Q: What does r²SCAN+rVV10 give for a C atom (bonded to H and 2 C, and to Si of the surface) of intact adsorbed MgCp2 on dried amorphous SiO2, with strained, exposed Si and 1.4 free OH per nm² (coverage 0.69 per nm²) (remark: one small patch, and a learned potential made the glass; the surface is metastable, as it has a lower form; partly dissociated, with a bond stretched by over 18%; at best metastable, as a reacted form is lower)?
A: The bond length C-H is 1.10 Å, the bond length C-C is 1.48 Å, the bond length C-Si (to the surface) is 1.95 Å and the height above the adsorbate-free surface's top heavy atom is 0.2 Å.

Task: estimate the r²SCAN+rVV10 result for a C atom (in C4H10Ga; bonded to 2 H, C and Ga; one of 2 alike) of reacted GaEt3 (split into C4H10Ga (on Al and N) and C2H5 (on Al)) on bare, unpassivated (101̄0) AlN (coverage 1.08 × 10¹⁴ cm⁻²) (remark: other products may be lower).
Answer: bond length C-H 1.09 Å, bond length C-C 1.53 Å, bond length C-Ga 2.01 Å and height above the adsorbate-free surface's top heavy atom 2.6 Å

Task: estimate the r²SCAN+rVV10 result for a C atom (in C8H20N2OTa; bonded to 3 H and C; one of 5 alike) of the adsorbed product of the step O-Ta(NtBu)(NEt2)2* + H2O → O-Ta(NtBu)(NEt2)(OH)* + HNEt2 (earlier: Ta(NtBu)(NEt2)3 binds at O-H and loses NEt2 as HNEt2) on non-crystalline InGaZnO₄ carrying 6.9 OH per nm² of surface (coverage 0.86 × 10¹⁴ cm⁻²) (remark: one small patch, and a learned potential made the glass; the surface is metastable, as it has a lower form; the product may have lower forms).
Answer: bond length C-H 1.09 Å, bond length C-C 1.53 Å and height above the adsorbate-free surface's top heavy atom 3.1 Å

Q: What does r²SCAN+rVV10 give for a C atom (in C4H11O3P; bonded to 2 H and 2 C; C-C 1.52 to 1.53 Å) of reacted BuPO3H2 (bonded to the surface, from which Cl came loose) on Si(100)-(2×1):Cl with Cl–Si–Si–Cl dimers (coverage 0.42 × 10¹⁴ cm⁻²) (remark: other products may be lower)?
A: The bond length C-H is 1.10 Å and the height above the adsorbate-free surface's top heavy atom is 2.9 Å.

Task: estimate the r²SCAN+rVV10 result for a C atom (bonded to 3 H and C; one of 3 alike) of intact adsorbed SiH3(NiPr2) on bare C54-TiSi2(001) (coverage 0.64 per nm²) (remark: the thin slab distorts; the surface is metastable, as it has a lower form; a bond of the surface opens).
Answer: bond length C-H 1.09 Å, bond length C-C 1.53 Å and height above the adsorbate-free surface's top heavy atom 4.2 Å

Task: estimate the r²SCAN+rVV10 result for a C atom (bonded to 2 H and C) of intact adsorbed C2H4 on HfO₂(001) (monoclinic, fluorinated, bridging F: 7.6 nm⁻²) (coverage 0.95 × 10¹⁴ cm⁻²) (remark: one of several forms of this termination; the surface is metastable, as it has a lower form).
Answer: bond length C-H 1.08 Å, bond length C-C 1.33 Å and height above the adsorbate-free surface's top heavy atom 1.9 Å

Task: estimate the r²SCAN+rVV10 result for a C atom (bonded to 3 H and Si; one of 3 alike) of intact adsorbed SiMe3Cl on bare, unpassivated (101̄0) GaN (coverage 1.01 × 10¹⁴ cm⁻²) (remark: at best metastable, as a reacted form is lower).
Answer: bond length C-H 1.09 Å, bond length C-Si 1.85 Å and height above the adsorbate-free surface's top heavy atom 3.2 Å

Task: estimate the r²SCAN+rVV10 result for a C atom (bonded to 3 H and C; one of 2 alike) of intact adsorbed iPrOH on adsorbate-free (100) surface of Si₀.₅Ge₀.₅ with p(2×2)-ordered tilted dimers (coverage 0.82 × 10¹⁴ cm⁻²) (remark: one random arrangement of the alloy).
Answer: bond length C-H 1.09 Å, bond length C-C 1.50 Å and height above the adsorbate-free surface's top heavy atom 1.9 Å

Task: estimate the r²SCAN+rVV10 result for a C atom (bonded to 3 H and C; one of 8 alike) of intact adsorbed Ta(NtBu)(NEt2)3 on clean Mo(110) (coverage 0.65 × 10¹⁴ cm⁻²).
Answer: bond length C-H 1.09 Å, bond length C-C 1.54 Å and height above the adsorbate-free surface's top heavy atom 4.7 Å

Q: What does r²SCAN+rVV10 give for a C atom (bonded to H and 2 C, and to Cu of the surface; one of 2 alike) of intact adsorbed tricarbonyl(1,3-cyclohexadiene)ruthenium on clean Cu(111) (coverage 1.14 × 10¹⁴ cm⁻²) (remark: partly dissociated, with a bond stretched by over 18%; at best metastable, as a reacted form is lower)?
A: The bond length C-H is 1.09 Å, the shortest bond length C-C is 1.37 Å, the longest bond length C-C is 1.50 Å, the bond length C-Cu (to the surface) is 2.48 Å and the height above the adsorbate-free surface's top heavy atom is 2.6 Å.

Q: What does r²SCAN+rVV10 give for a C atom (in C10H10ClHf; bonded to H, 2 C and Hf; one of 10 alike) of reacted HfCp2Cl2 (split into C10H10ClHf (on O) and Cl (on Zr)) on OH-terminated m-ZrO₂(1̄11) (4.5 bridging OH nm⁻²) (coverage 0.75 × 10¹⁴ cm⁻²) (remark: other products may be lower)?
A: The bond length C-H is 1.08 Å, the bond length C-C is 1.41 Å, the bond length C-Hf is 2.54 Å and the height above the adsorbate-free surface's top heavy atom is 2.8 Å.

Q: What does r²SCAN+rVV10 give for a C atom (bonded to 3 H and Al; one of 2 alike) of intact adsorbed AlMe2(OiPr) on β-Si₃N₄(0001) surface with 6.0 OH and 6.0 NH groups per nm² (coverage 0.67 × 10¹⁴ cm⁻²) (remark: the surface is metastable, as it has a lower form)?
A: The bond length C-H is 1.09 Å, the bond length C-Al is 1.96 Å and the height above the adsorbate-free surface's top heavy atom is 2.3 Å.

Q: What does r²SCAN+rVV10 give for a C atom (bonded to H and 2 C; one of 2 alike) of intact adsorbed CoCp2 on bare cubic TaN(100), distorted (coverage 0.65 per nm²) (remark: the thin slab distorts; the surface is metastable, as it has a lower form; partly dissociated, with a bond stretched by over 18%)?
A: The bond length C-H is 1.08 Å, the shortest bond length C-C is 1.39 Å, the longest bond length C-C is 1.44 Å and the height above the adsorbate-free surface's top heavy atom is 2.7 Å.